We ran GGA-PBEsol on Al3 Co1 Ni2 in P4/mmm and found that its cell volume per atom is 11.6 Å3/atom.

When WMo2Ni in P4/mmm is calculated with GGA-PBEsol, the cell volume per atom is 14.1 Å3/atom.

When HgAl2Te4 in P-42m is calculated with DFT-LDA, the cell volume per atom is 30.6 Å3/atom.

When C7 Si4 W3 in R3m (at 7.5 GPa) is calculated with GGA-PBEsol, the cell volume per atom is 11.0 Å3/atom.